{"compound": "Te2W", "system": "free-standing 2D crystal, biaxially strained in plane by +0.8%", "method": "DFT-PBE", "work function [eV]": 4.42}
{"compound": "ReSe4W", "system": "free-standing 2D crystal", "method": "optB88-vdW", "work function [eV]": 4.43}
{"compound": "MoS2Se2Sn", "system": "free-standing 2D crystal", "method": "WC", "work function [eV]": 5.55}
{"compound": "BiClFe2", "system": "free-standing 2D crystal", "method": "DFT-PBE", "remark": "doubtful", "work function [eV]": 4.39}
{"compound": "TaInPCl", "system": "sheet, -1.5% biaxial strain in its plane", "method": "DFT-PBE", "work function [eV]": 4.19}
{"compound": "C", "system": "free-standing 2D crystal, biaxially strained in plane by -1.2%", "method": "DFT-PBE", "remark": "doubtful", "work function [eV]": 4.14}
{"compound": "NbS2Se2W", "system": "free-standing 2D crystal", "method": "DFT-PBEsol", "remark": "doubtful", "work function [eV]": 5.45}
{"compound": "HfS2Se2Ti", "system": "free-standing 2D crystal, uniaxial strain of +1.5% parallel to the shortest primitive vector", "method": "DFT-PBEsol", "remark": "doubtful", "work function [eV]": 5.45}
{"compound": "Se4SnTi", "system": "free-standing 2D crystal, biaxially strained in plane by +1%", "method": "LDA+SOC", "work function [eV]": 6.02}
{"compound": "Br2La", "system": "free-standing 2D crystal, biaxially strained in plane by +1%", "method": "DFT-PBEsol", "work function [eV]": 4.02}
{"compound": "S4SnV", "system": "free-standing 2D crystal, in the unit cell of NbSnS4", "method": "DFT (r2SCAN)", "work function [eV]": 6.58}
{"compound": "Mo2ReS3Se3", "system": "free-standing 2D crystal, biaxially strained in plane by -2%", "method": "DFT-PBE", "remark": "doubtful", "work function [eV]": 3.97}